r2SCAN predicts that a fluorine substitutional on oxygen in rhombohedral Ba2LaRuO6 in R-3, rhombohedral (1 in 18) (remark: not the ground state) has a ΔE_sub of -1.28 eV. TPSS predicts that an iron substitutional on rhodium in cubic V6RhPt in Pm-3, cubic (1 in 4) (remark: doubtful: it includes the strain energy of another functional's geometry) has a ΔE_sub of 0.50 eV. WC gives a selenium substitutional on chlorine (site 2 of 2) in orthorhombic ordered CsCl0.75Br0.25 in Cmmm, orthorhombic (1 in 12) (remark: doubtful: it includes the strain energy of another functional's geometry) a ΔE_sub of 3.67 eV. HSE06 predicts that an aluminum substitutional on zinc in tetragonal SrAu2ZnSn in I-4m2, tetragonal (1 in 5) has a ΔE_sub of -0.24 eV. r2SCAN gives a lead substitutional on silver (site 2 of 3) in trigonal Ag2Cu in P-3m1, trigonal (1 in 24) (remark: doubtful) a ΔE_sub of 0.64 eV. r2SCAN predicts that an arsenic substitutional on sulfur in orthorhombic Na2CoS2 in Ibam, orthorhombic (1 in 12) (remark: doubtful) has a ΔE_sub of 2.11 eV. r2SCAN gives a scandium substitutional on zirconium (site 1 of 3) in monoclinic Zr6TiC7 in C2/m, monoclinic (1 in 18) a ΔE_sub of 0.95 eV. vdW-DF2 gives Sb substituting for Sn in SrCaPd4Sn2 in P-6m2 (1 in 8) (remark: doubtful: it includes the strain energy of another functional's geometry) a ΔE_sub of 0.12 eV.